Simulation summary

GGA-PBEsol gives a neutral indium-on-gallium antisite defect (site 2 of 2) in trigonal InGa$_5$As$_6$ (space group P31m, No. 157) (calculated in a cell of 36 atoms) an average nearest-neighbor outward relaxation at the defect site of 0.133 Å and a largest atomic shift in the host crystal of 0.145 Å.